First-principles data

Ni2GeP (Pbcm) / DFT-r2SCAN / density of states at the Fermi level: 0.48 per eV per atom
AlIr2Mg (P4/mmm) / DFT-r2SCAN / density of states at the Fermi level: 0.23 per eV per atom
MgHfRhZn (F-43m) / DFT-r2SCAN / density of states at the Fermi level: 0.54 per eV per atom
Hf4InC2S (P-6m2) / DFT-r2SCAN / density of states at the Fermi level: 0.18 per eV per atom
AuCuSc2 (Fm-3m) / DFT-r2SCAN / density of states at the Fermi level: 0.58 per eV per atom
Zn2Ag2Ba (P-1) / DFT-r2SCAN / density of states at the Fermi level: 0.49 per eV per atom
Pt3RhV2 (Pmm2) / DFT-r2SCAN / density of states at the Fermi level: 0.68 per eV per atom
MnBiAg2S4 (Pmn2_1) / DFT-r2SCAN / density of states at the Fermi level: 0.30 per eV per atom
Ir3Au2In8 (Cmmm) / DFT-r2SCAN / density of states at the Fermi level: 0.30 per eV per atom
Ni3MgP2 (C2/m) / DFT-r2SCAN / density of states at the Fermi level: 0.43 per eV per atom
Pd2IrLa3 (Cmmm) / DFT-r2SCAN / density of states at the Fermi level: 0.54 per eV per atom
ZnAu5Cu6 (Immm) / DFT-r2SCAN / density of states at the Fermi level: 0.27 per eV per atom
AlZnPd2 (Fm-3m) / DFT-r2SCAN / density of states at the Fermi level: 0.34 per eV per atom
GaTi2Zr2C3 (P6_3/mmc) / DFT-r2SCAN / density of states at the Fermi level: 0.20 per eV per atom
Pd2Yb5 (C2/c) / DFT-r2SCAN / density of states at the Fermi level: 0.84 per eV per atom
La3Cu3Zn8 (Immm) / DFT-r2SCAN / density of states at the Fermi level: 0.54 per eV per atom
AgCuCa (P2_1/c) / DFT-r2SCAN / density of states at the Fermi level: 0.43 per eV per atom
Ru2NbHf (P4/mmm) / DFT-r2SCAN / density of states at the Fermi level: 0.83 per eV per atom
In11Se16 (P-4m2) / r2SCAN+rVV10 / density of states at the Fermi level: 0.14 per eV per atom
Pt4LaBa5 (C2/m) / DFT-r2SCAN / density of states at the Fermi level: 0.51 per eV per atom
AlV3Ta2 (R-3m) / DFT-r2SCAN / density of states at the Fermi level: 0.94 per eV per atom
Ag2BaBS4 (I-42m) / DFT-r2SCAN / density of states at the Fermi level: 0.46 per eV per atom
EuGaGe (P63/mmc) / DFT-r2SCAN / density of states at the Fermi level: 0.53 per eV per atom
Os2GdSi2 (I4/mmm) / DFT-r2SCAN / density of states at the Fermi level: 0.54 per eV per atom
Ru5Nb6Ta (Cmmm) / DFT-r2SCAN / density of states at the Fermi level: 0.92 per eV per atom
Al3La2Si2 (C2/m) / DFT-r2SCAN / density of states at the Fermi level: 0.41 per eV per atom
Co2PdSe4 (Fd-3m) / DFT-r2SCAN / density of states at the Fermi level: 0.45 per eV per atom
Au6Y2La (Immm) / DFT-r2SCAN / density of states at the Fermi level: 0.49 per eV per atom
Zn3RhSr (C2/m) / DFT-r2SCAN / density of states at the Fermi level: 0.42 per eV per atom
CuNi4Ta (F-43m) / DFT-r2SCAN / density of states at the Fermi level: 0.62 per eV per atom
ZnPdMg6 (I4/mmm) / DFT-r2SCAN / density of states at the Fermi level: 0.31 per eV per atom
Ga2Sc5Te (I4/mcm) / DFT-r2SCAN / density of states at the Fermi level: 0.72 per eV per atom